First-principles data

organosilicate glass (SiCOH) with one methyl group to each Si (modelled as Si22C22O33H66), reaction Si-O + H2 → Si-H + H-O of one molecule with one Si-O bond, at one 1.63 Å bond picked as typical, with the attacked Si bonded to 3 O and 1 C, and the leaving O to 2 Si at an angle of 133° to the bond
functional: r2SCAN+rVV10
remark: not checked against measurements; the glass is a bond-switching model
pre-reactive complex energy relative to the separated reactants (free molecule and empty glass): 0.14 eV